With PET-OMat-S (machine-learned potential), we obtain for monoclinic Sn₄S₃Te [No. 15] (remark: without LO-TO splitting) a highest phonon wavenumber at q = 0 (without LO–TO splitting) of 211 cm-1.

Calculations on tetragonal PdFeSb [No. 129] (up-down-up-down spin configuration) with HSE12 yield a net spin moment of 0.00 μB/atom.

With r2SCAN meta-GGA, we obtain for Nb3Mo13 [Amm2] a unit-cell parameter a of 8.965 angstrom, a lattice parameter b of 6.358 angstrom, a length of lattice vector c of 8.997 angstrom, a ρ_calc of 9.883 g/cm3, a mean nearest-neighbour (NN) spacing of 2.735 angstrom and a shortest Mo–neighbor distance in the first coordination shell of 2.723 angstrom.

Calculations on LiAg2VS3Se [Cm] with PET-OMAD-S (machine-learned potential) yield a lowest q = 0 optical phonon frequency ν_opt (minus sign if imaginary) of 49.49 cm-1.